Within r2SCAN+rVV10, the reaction Si2H6(g) → SiH3* + SiH3* (dissociative adsorption) at two neighbouring top atoms (bare Si and bare Si) on H/Si(111) surface, H-covered everywhere but the reaction site (1.15 nm² cell) is found to have a final-state Si–Si bond length for the shorter of the two newly formed bonds of 2.34 Å and a d(Si–Si) in the product, longer of two new bonds of 2.35 Å.